With DFT (r2SCAN), we obtain for Ag2ScY (space group P4/mmm, #123) a colour CIELAB (L*) of 70, a colour CIELAB (a*) of 6, a colour CIELAB (b*) of 8 and a colour CIELAB (C*) of 10.

Calculations on AsCGeSc4 (space group I4mm, #107) with DFT (r2SCAN) yield a colour CIELAB (L*) of 72, a colour CIELAB (a*) of -1, a colour CIELAB (b*) of 5 and a colour CIELAB (C*) of 5.

Calculations on In2Mg3Sn3 (space group C2, #5) with DFT (r2SCAN) yield a colour CIELAB (L*) of 92, a colour CIELAB (a*) of 0.00, a colour CIELAB (b*) of 0.00 and a colour CIELAB (C*) of 1.

Calculations on Ni5Pr (space group P6/mmm, #191) with DFT (r2SCAN) yield a colour CIELAB (L*) of 83, a colour CIELAB (a*) of -1, a colour CIELAB (b*) of 3 and a colour CIELAB (C*) of 3.

With DFT (r2SCAN), we obtain for AuGeSi2Sr2 (space group Fmmm, #69) a colour CIELAB (L*) of 71, a colour CIELAB (a*) of -3, a colour CIELAB (b*) of -3 and a colour CIELAB (C*) of 4.

With DFT (r2SCAN), we obtain for Ca8InPd2 (space group C2/m, #12) a colour CIELAB (L*) of 82, a colour CIELAB (a*) of -1, a colour CIELAB (b*) of 9 and a colour CIELAB (C*) of 9.

With DFT (r2SCAN), we obtain for Y2Pd2Cu15 (space group R-3m) a colour CIELAB (L*) of 81, a colour CIELAB (a*) of 1, a colour CIELAB (b*) of -1 and a colour CIELAB (C*) of 2.

Calculations on Sc2Al (space group P63/mmc) with DFT (r2SCAN) yield a colour CIELAB (L*) of 73, a colour CIELAB (a*) of 3, a colour CIELAB (b*) of 3 and a colour CIELAB (C*) of 4.

With DFT (r2SCAN), we obtain for CaMg8Zn4 (space group I4/mmm) a colour CIELAB (L*) of 92, a colour CIELAB (a*) of 0.00, a colour CIELAB (b*) of 0.00 and a colour CIELAB (C*) of 0.00.

With DFT (r2SCAN), we obtain for In4Pd3PtSr2 (space group P-4m2, #115) a colour CIELAB (L*) of 86, a colour CIELAB (a*) of -4, a colour CIELAB (b*) of 15 and a colour CIELAB (C*) of 15.

With DFT (r2SCAN), we obtain for In5Sn7 (space group Pmm2, #25) a colour CIELAB (L*) of 95, a colour CIELAB (a*) of 0.00, a colour CIELAB (b*) of 0.00 and a colour CIELAB (C*) of 0.00.

With DFT (r2SCAN), we obtain for Ge2Ni3Ru (space group Pmc21, #26) a colour CIELAB (L*) of 77, a colour CIELAB (a*) of 1, a colour CIELAB (b*) of 3 and a colour CIELAB (C*) of 3.

Calculations on W3MoTe2Se4S2 (space group P3m1) with r²SCAN+rVV10 yield a colour CIELAB (L*) of 70, a colour CIELAB (a*) of 0.00, a colour CIELAB (b*) of -3 and a colour CIELAB (C*) of 3.

With DFT (r2SCAN), we obtain for Pt8Ta (space group I4/mmm, #139) a colour CIELAB (L*) of 82, a colour CIELAB (a*) of 3, a colour CIELAB (b*) of -2 and a colour CIELAB (C*) of 3.

With DFT (r2SCAN), we obtain for Cs2F12ScZn3 (space group R-3m, #166) a colour CIELAB (L*) of 19, a colour CIELAB (a*) of 5, a colour CIELAB (b*) of 3 and a colour CIELAB (C*) of 6.

With DFT (r2SCAN), we obtain for Pd2Si2Th (space group I4/mmm, #139) a colour CIELAB (L*) of 76, a colour CIELAB (a*) of -6, a colour CIELAB (b*) of 6 and a colour CIELAB (C*) of 9.

Calculations on strontium nitride (Sr3N2) (space group R-3, #148) with DFT (r2SCAN) yield a colour CIELAB (L*) of 57, a colour CIELAB (a*) of 1, a colour CIELAB (b*) of -2 and a colour CIELAB (C*) of 2.

With DFT (r2SCAN), we obtain for lanthanum dialuminide (LaAl2) (space group P63/mmc, #194) a colour CIELAB (L*) of 84, a colour CIELAB (a*) of -1, a colour CIELAB (b*) of 0.00 and a colour CIELAB (C*) of 1.

Calculations on Au3Ca4Ga (space group Pmm2, #25) with DFT (r2SCAN) yield a colour CIELAB (L*) of 78, a colour CIELAB (a*) of 5, a colour CIELAB (b*) of 14 and a colour CIELAB (C*) of 15.

With DFT (r2SCAN), we obtain for AuGa3Pd (space group Immm, #71) a colour CIELAB (L*) of 88, a colour CIELAB (a*) of -1, a colour CIELAB (b*) of 4 and a colour CIELAB (C*) of 4.

Calculations on Mg3Pt2Rh (space group P-3m1, #164) with DFT (r2SCAN) yield a colour CIELAB (L*) of 84, a colour CIELAB (a*) of 0.00, a colour CIELAB (b*) of 7 and a colour CIELAB (C*) of 7.

Calculations on GdMgPt (space group P-62m, #189) with DFT (r2SCAN) yield a colour CIELAB (L*) of 81, a colour CIELAB (a*) of -4, a colour CIELAB (b*) of 10 and a colour CIELAB (C*) of 11.

With r²SCAN+U, we obtain for AlCrAsO6 (space group P-31c) a colour CIELAB (L*) of 35, a colour CIELAB (a*) of 6, a colour CIELAB (b*) of -8 and a colour CIELAB (C*) of 10.

With DFT (r2SCAN), we obtain for GeNi9Zr2 (space group P4/mmm, #123) a colour CIELAB (L*) of 82, a colour CIELAB (a*) of 4, a colour CIELAB (b*) of 3 and a colour CIELAB (C*) of 6.

With DFT (r2SCAN), we obtain for NSiV3 (space group Cmcm, #63) a colour CIELAB (L*) of 82, a colour CIELAB (a*) of 1, a colour CIELAB (b*) of 8 and a colour CIELAB (C*) of 8.

With DFT (r2SCAN), we obtain for Ag2AuBa (space group R-3m, #166) a colour CIELAB (L*) of 79, a colour CIELAB (a*) of 1, a colour CIELAB (b*) of 7 and a colour CIELAB (C*) of 7.

With r²SCAN+rVV10, we obtain for CoInSn2Te (space group P4/mmm, #123) a colour CIELAB (L*) of 82, a colour CIELAB (a*) of -2, a colour CIELAB (b*) of -2 and a colour CIELAB (C*) of 3.

With DFT (r2SCAN), we obtain for SrRh2Cu (space group R3m) a colour CIELAB (L*) of 78, a colour CIELAB (a*) of 0.00, a colour CIELAB (b*) of -2 and a colour CIELAB (C*) of 2.

Calculations on AgMg4Pd2Pt (space group R-3m, #166) with DFT (r2SCAN) yield a colour CIELAB (L*) of 84, a colour CIELAB (a*) of 7, a colour CIELAB (b*) of 6 and a colour CIELAB (C*) of 9.

With DFT (r2SCAN), we obtain for SiSnY2 (space group P21/m, #11) a colour CIELAB (L*) of 72, a colour CIELAB (a*) of -2, a colour CIELAB (b*) of -2 and a colour CIELAB (C*) of 3.

With DFT (r2SCAN), we obtain for In3Pt4SiY2 (space group P-4m2, #115) a colour CIELAB (L*) of 76, a colour CIELAB (a*) of 3, a colour CIELAB (b*) of 6 and a colour CIELAB (C*) of 7.

With DFT (r2SCAN), we obtain for ScTiCo2 (space group P4/mmm) a colour CIELAB (L*) of 76, a colour CIELAB (a*) of -1, a colour CIELAB (b*) of -5 and a colour CIELAB (C*) of 5.